First-principles data

r2SCAN predicts that Ta<sub>i</sub> in bixbyite scandium(III) oxide (remark: the spin is unsure; a lower state may be missing) has a number of unpaired electrons in the -1 charge state of 0.0, a Ta site-projected magnetic moment inside the PAW augmentation sphere, defect charge +4 of 0.45 Bohr magnetons, a Ta site-projected magnetic moment inside the PAW augmentation sphere, defect charge +3 of 0.97 Bohr magnetons, a Ta site-projected magnetic moment inside the PAW augmentation sphere, defect charge +2 of 1.46 Bohr magnetons and a Ta site-projected magnetic moment inside the PAW augmentation sphere, defect charge 0 of 0.46 Bohr magnetons.
RPBE//rev-vdW-DF2 predicts that the dissociation of adsorbed H<sub>2</sub> into 2 adsorbed H on Al-terminated Al<sub>3</sub>Ti(110) precovered with Cl at 11.4 atoms/nm² (1.4 nm² cell) (remark: the surface itself rearranges; the layer rearranges into a lower form than its reference; an adsorbed state may be short-lived; the layer has a lower arrangement that the search missed; the barrier may be far too high, as the path may not begin at the reactant's lowest pose; may include a further rebuilding of the surface; a lower path may have been missed; DFT didn't follow the whole path) has an E<sub>a</sub> of the reverse step, with the products adsorbed apart as the reference of 1.29 eV.
LAK on r²SCAN geometries gives a Ga atom (bonded to 4 O; 3.46 Å from the defect) at an O vacancy (charge +2; the missing O was bonded to 1 Ga and 3 Zn; nearest metals Ga at 2.0 Å, Zn at 2.1 Å, Zn at 2.7 Å, Zn at 2.8 Å and Ga at 3.4 Å) in amorphous oxide with a metal composition of In:Ga:Zn = 1:3:6 (remark: such values missed their lab check; a learned potential made the glass) a ⁷¹Ga C_Q of 18.8 MHz.
r2SCAN gives interstitial O near the interface of orthorhombic Hf0.5Zr0.5O2(100) on amorphous SiO2 (0.1 Å into the orthorhombic Hf0.5Zr0.5O2 from interface 1, bonded to 2 Hf + 1 Zr at charge +1, bonded to 1 Hf + 1 Si + 1 Zr at charge -2) (remark: one site in one model; shallow levels aren't counted; the defect moves or rebonds away from this site) a thermodynamically stable charge state at E<sub>F</sub> = E<sub>VBM</sub> of orthorhombic Hf<sub>0.5</sub>Zr<sub>0.5</sub>O<sub>2</sub> of 1 e and a stable charge state with the Fermi level at the CBM of orthorhombic Hf<sub>0.5</sub>Zr<sub>0.5</sub>O<sub>2</sub> of -2 e.
r2SCAN gives an O atom (bonded to 3 Ga; 3.09 Å from the defect) at an O vacancy (charge +2; the missing O was bonded to 2 Ga; nearest metals Ga at 2.5 Å, Ga at 2.9 Å, Ga at 3.2 Å, Ga at 3.4 Å and Ga at 3.6 Å) in amorphous Ga2O3 (remark: such values missed their lab check; a learned potential made the glass; includes a lasting rearrangement of the glass) a C_Q (e²qQ/h) of ¹⁷O of 5.80 MHz and an electric field gradient asymmetry parameter of 0.47.
LAK on r²SCAN geometries gives an O atom (bonded to 2 Ga and 1 Zn; 3.69 Å from the defect) at interstitial H (charge -1; as a hydroxyl; nearest metals Ga at 2.3 Å, Ga at 2.5 Å, Ga at 2.6 Å, Zn at 2.7 Å and Ga at 2.9 Å) in amorphous GaZnO_x (Ga/Zn = 5/1) (remark: such values missed their lab check; a learned potential made the glass; metals trap two of the electrons) a C_Q (e²qQ/h) of ¹⁷O of 5.35 MHz.
ωB97X-D3(BJ) gives the transition state of the gas-phase protolysis SiH(N(CH3)2)3 + HBr → SiBr(N(CH3)2)3 + H2 (singlet path) a length of the forming H–H bond of 0.81 angstrom and a Mayer bond index of the incipient H–H bond of 0.65.
HSE06 gives Er<sub>Nb</sub> in zeta-niobia (remark: the host's gap is unsure; 4f levels left out) a (2-/0) transition level above the valence band of 1.55 eV and a (2-/0) transition level below the conduction band of 2.54 eV.